First-principles data

PBEsol predicts that SrNiGe (No. 62) (r²SCAN geometry, b < a < c setting) has an average Fermi velocity of 3.30 ×10⁵ m/s.